BeMn(BO3)2 (R-3) | r2SCAN+U (remark: the magnetic order is undecided) | magnetic moment: 0.30 μB/atom
NaLiBa2F6 (P4/mmm) | r2SCAN meta-GGA | magnetic moment: 0.00 μB/atom
delafossite LuAgO2 (R-3m) | r2SCANh | magnetic moment: 0.00 μB/atom
TcSb (P63/mmc) | r2SCAN meta-GGA | magnetic moment: 0.00 μB/atom
Sr4Ni11O25 (P-1) | r2SCAN+rVV10 (remark: the magnetic order is undecided) | magnetic moment: 0.00 μB/atom
MnO (manganese(II) oxide) (Cmc21) | HSE06 hybrid DFT | magnetic moment: 0.00 μB/atom
InPO4·H2O (P-1) | r2SCAN+rVV10 | magnetic moment: 0.00 μB/atom
ScNi4Zn3 (P4/mmm) | DFT (PBE) | magnetic moment: 0.00 μB/atom